monoclinic Pt5Rh7 (C2/m), gold-for-platinum substitution (next to 3 Pt and 9 Rh), 6.67% Au doping; r²SCAN; lattice parameter a 11.61 Å; lattice parameter b 3.851 Å; cell parameter along the c axis 8.665 Å; average distance from the dopant site to its 12 nearest neighbors 2.757 Å; relative change in volume per atom 0.412 %
orthorhombic La3SiN3O2 (Fmm2), phosphorus-for-oxygen substitution (14-fold site), 1/8 substitution; GGA-PBEsol; net spin magnetisation per cell 0.999 μB; maximum site-projected spin moment 0.150 μB
orthorhombic AlW5Ta6 (Immm); PET-OMat-S (machine-learned potential); frequency of the lowest Γ-point optical mode (negative values denote imaginary frequencies) 98.91 1/cm
Y2NCl3 (Pbcn), neutral Cl vacancy (8-fold site), 24-atom cell, from the pure elements; GGA-PBEsol (remark: doubtful); formation enthalpy 4.2 eV